DFT results

We ran HSE06 on tetragonal ZrVAl₂ (I4/mmm) (in the unit cell of TiVAl₂) (remark: without LO-TO splitting) and found that its highest zone-center phonon frequency is 370 cm-1.
When trigonal Ba₂OsO₆ (P3̄m1) is calculated with r2SCAN+D3(BJ) (remark: without LO-TO splitting), the highest zone-center phonon frequency is 812 cm-1.